compound	space group	case	method	Néel temperature by the fit to orders [K]
Mn3Ti3O8	P21/c	transition: Néel	r2SCAN+U fit to orders, Monte Carlo	71
Mn2TlAsTe	I4mm	transition: Néel	r2SCAN+rVV10 fit to orders, Monte Carlo	458